Computed values

At the DFT-r2SCAN level, an O atom (bonded to 2 In and 1 Zn; 2.52 Å from the defect) at an O vacancy (charge 0; the missing O was bonded to 3 In; nearest metals In at 1.9 Å, In at 2.0 Å, In at 3.0 Å, Zn at 3.3 Å and In at 3.6 Å) in amorphous InGaZnO4 of low density (4.75 g/cm³) (remark: not checked against measurements; a learned potential made the glass; with the core hole its sign may differ) shows an initial-state contribution to the O 1s binding energy shift from the average over O atoms in the defect-free film of -0.39 eV and an O 1s binding energy shift in the initial-state approximation, relative to the same atom without the defect of 0.12 eV.